crystal; case; theory; nearest-neighbour Au–Se distance, charge state +1 [angstrom]; magnitude of the Au displacement from its lattice site for defect charge +1 [angstrom]; nearest-neighbour Au–Se distance, charge state 0 [angstrom]; magnitude of the Au displacement from its lattice site for defect charge 0 [angstrom]; nearest-neighbour Au–Se distance, charge state -1 [angstrom]; magnitude of the Au displacement from its lattice site for defect charge -1 [angstrom]
2H-tungsten diselenide; gold substituting for tungsten (Au_{W}); HSE06; 2.46; 0.55; 2.46; 0.59; 2.46; 0.61